Simulation summary

At the PET-MAD-S 1.6 (machine-learned potential) level, ordered WGe₀.₇₅Si₁.₂₅ (Cm) (+3.6% (010) biaxial strain) shows an E(ε) − E(0) of 49.73 meV/atom and an average in-plane normal stress (+ tensile, − compressive) of 14.96 GPa.
According to DFT (PBEsol), In5Ga3Te8 (Pm) (+1.5% biaxial strain in the (001) plane, other dimensions held) (remark: doubtful) has an E(ε) − E(0) of 3.619 meV/atom.
According to EAM (force field), PtPd2Cu9 (P4/mmm) (-1% uniaxial strain along [100]) has an E(ε) − E(0) of 0.171 meV/atom and a stress along the uniaxial loading direction (positive for tension) of -0.453 GPa.
At the DFT (LDA) level, NaBeAs (P6₃/mmc) (+1% (101̄0) biaxial strain) shows an E(ε) − E(0) of 1.287 meV/atom and an average in-plane normal stress (+ tensile, − compressive) of 1.142 GPa.